Within r2SCAN-D4//ωB97X-D3(BJ), the gas-phase dissociative electron attachment e⁻ + SnH2(OMe) → SnH(OMe)⁻ + H (remark: not checked against measurements) is found to have a thermochemical threshold energy at 0 K of 0.56 eV.
Within r2SCAN + spin-orbit coupling + Boltzmann transport, NbPd₂ [Immm, No. 71] (remark: the same calculation in r2SCAN missed its lab check) is found to have a phonon-limited resistivity at 673 K (along a) of 24.1 μΩ cm, a phonon-limited resistivity at 673 K (along b) of 25.5 μΩ cm, a phonon-limited resistivity at 673 K (along c) of 50.5 μΩ cm and a phonon-limited resistivity at 673 K (averaged over directions) of 29.8 μΩ cm.
An O atom (bonded to 4 In; 3.16 Å from the defect) at an O vacancy holding two H (charge 0; as two H on metals; the missing O was bonded to 2 In and 2 Zn; nearest metals In at 2.0 Å, Zn at 2.2 Å, In at 2.3 Å, Zn at 2.5 Å and Zn at 3.5 Å) in a-InGaZnO₄ at a low density of 5.53 g/cm³ was studied in DFT-r2SCAN (remark: not checked against measurements; a learned potential made the glass; with the core hole its sign may differ), where its initial-state O 1s binding-energy shift (relative to its element's mean in the defect-free film) equals -0.32 eV and its initial-state O 1s binding-energy shift (relative to the same atom without the defect) equals 0.11 eV.
A B atom (bonded to 4 H and B; one of 2 alike) of gaseous diborane (B2H6) (isolated molecular species) was studied in HSE06 ΔSCF on r2SCAN+rVV10 geometries, where its core-level B 1s binding energy (from the vacuum level, calibrated to one measured line) equals 196.64 eV and its core-level B 1s binding-energy shift (relative to B bonded to 3 Cl in gaseous BCl3) equals -3.34 eV.
Within r2SCAN on r2SCAN+rVV10 geometries, an S atom (in C6H5S; bonded to C, and to 2 Ru of the surface) of reacted PhSH (split into C6H5S (on Ru) and H (on Ru)) on pristine Ru(0001) (surface coverage 0.99 nm⁻²) (remark: other products may be lower) is found to have a Bader charge of S (ground state) of -0.18 e, a Bader charge of S (with the core hole, counting its charge) of -0.23 e and an adsorbate's gain of Bader electrons with the core hole (which overstates the charge transfer) of 0.88.
Within ωB97X-D3(BJ), gaseous ZrH2Cl2 (name: dichlorodihydridozirconium) is found to have a zero-point energy of 0.390 eV, a lowest harmonic wavenumber of 96 cm-1 and a highest harmonic wavenumber of 1778 cm-1.
Within DFT-r2SCAN, H_i near the Al₂O₃/GaN(0001) interface (2.5 Å into GaN, measured from its Ga-face (0001) junction with Al₂O₃ (interface 1), N coordination 1 at defect charge +1, Ga coordination 2 at defect charge -1) (remark: one site in one model; its depth differs with its charge; the same calculation in HSE06 missed its lab check) is found to have an effective correlation energy U (charge 0) of -2.38 eV.
The reaction O-Hf(NEtMe)3* + N2H4 → O-Hf(NEtMe)2(NHNH2)* + HNEtMe (co-reactant's ligand exchange; following O-H* + Hf(NEtMe)4 → O-Hf(NEtMe)3* + HNEtMe; the grafted Hf is bonded to one O and one OH of the surface) on low-cristobalite SiO₂(101) with 4.9 single silanol groups per square nanometre (1.63 nm² surface cell) was studied in rev-vdW-DF2//r2SCAN+rVV10 (remark: not checked against measurements; other bonds change too), where its reaction energy (from the separated reactants to the separated products) equals -1.24 eV and its reaction energy (from the separated reactants to the adsorbed products, before desorption) equals -1.17 eV.
Within optB88-vdW//rev-vdW-DF2, Al(CH₃CH(CH₂)CH₃)I2 fragment on the aluminum/Sc-terminated Al₃Sc(111) surface (remark: the same calculation in rev-vdW-DF2 missed its lab check on binding energies; some starts fell apart, so it may be short-lived) is found to have a harmonic free energy of adsorption at 10 Pa (200 °C) of -1.07 eV, a harmonic free energy of adsorption at 10 Pa (300 °C) of -0.79 eV and a harmonic free energy of adsorption at 10 Pa (400 °C) of -0.50 eV.
wurtzite Al₀.₈₃Sc₀.₁₇N doped with 12.5% Y on the cation sites (σ = 0, monodomain, single SQS configuration, Al₃₄Sc₈Y₆N₄₈) was studied in DFT-r2SCAN (remark: the same calculation in r2SCAN+rVV10 missed its lab check), where its piezoelectric constant d33 equals 16.2 pm/V, its piezoelectric constant d31 equals -6.3 pm/V, its piezoelectric constant d15 equals -3.1 pm/V and its piezoelectric constant d33,f of a clamped film (along c) equals 9.46 pm/V.
Within PW6B95-D3(BJ)//ωB97X-D3(BJ), the post-reaction complex for the gas-phase ligand metathesis Sn(CH₃)₄ + AlH₃ → SnH(CH₃)₃ + AlH₂(CH₃) (2S+1 = 1) (remark: not checked against measurements) is found to have an enthalpy at 298 K relative to the separated reactants of -66.0 kJ/mol.
gaseous Nb(NtBu)(OH)⁺ (cation of: (tert-butylimido)(hydroxo)niobium) was studied in ωB97M-V//ωB97X-D3(BJ), where its ground-state spin multiplicity equals 2.
Within HSE06 on r2SCAN geometries, an O atom (bonded to 3 In at 2.05 to 2.16 Å) in amorphous multicomponent oxide with In, Ga and Zn cations in a mole ratio of 2:3:1 (defect-free, melt-quenched sample 2) (remark: such values missed their lab check; a learned potential made the glass) is found to have a quadrupole coupling C_Q of ¹⁷O of 6.14 MHz.
Within r2SCAN ΔSCF, an O atom (bonded to 3 Hf at 2.06 to 2.25 Å and 1 La at 2.38 Å; bonded to the added La; 4.4 Å into the monoclinic HfO2(010) from the electrode's outer plane) at La on Hf's site (2.8 Å into the monoclinic HfO2(010) from the electrode's outer plane) in a stack of TiN(001)–monoclinic HfO₂(010)–TiN(001) sandwich structure (remark: atoms' shifts narrowly missed their lab check; one small model of the interface; the stack has a lower, rebuilt form; the oxide's binding energies are probably too high) is found to have a core-level O 1s binding energy (from the Fermi level, calibrated to one measured line) of 531.24 eV.
Within G0W0@r2SCAN + r2SCAN relaxation energies, La at the B position (La_B) in cubic boron phosphide (remark: not converged with the cell's size; less sure for a partly filled d or f shell; not checked against measurements) is found to have a transition level above valence band (+1/0) of 0.66 eV.
Within HSE06 on r2SCAN+rVV10 geometries, a free-standing ZrO₂ slab (parent phase: polar orthorhombic Pca21, orientation: (010), cation layers: 6) (polar axis ∥ c, double-sided NH₃ adsorption at 2 per 27 Å² per face) (remark: not checked against measurements) is found to have a surface energy (mean of both faces, relative to the crystal and free NH3 at 0 K) of 0.82 J/m², an energy relative to the bulk monoclinic (P21/c) phase and free NH3 at 0 K of 292.3 meV per cation, an energy of the crystal that it was cut from relative to the bulk monoclinic (P21/c) phase of 62.7 meV per cation and an energy change from the bare film (per NH3 taken up, negative if favorable) of -0.772 eV.